Calculated properties

crystal & symmetry & system & method & remark & solute-vacancy binding energy (positive if they attract) [eV] \\
\hline
titanium nitride & Fm-3m & Li diffusion by exchange with a vacancy, occupying the Ti lattice site, associated with a missing Ti atom & r2SCAN meta-GGA & not checked against measurements & -0.06 \\